Computed values

* CsCl-type AlRh, at a pressure of 10 GPa: PBEsol volume 13 Å³ per atom
* MoNbN2 (P-6m2), +1.6% uniaxial strain along [0001]: PBE volume 10 Å³ per atom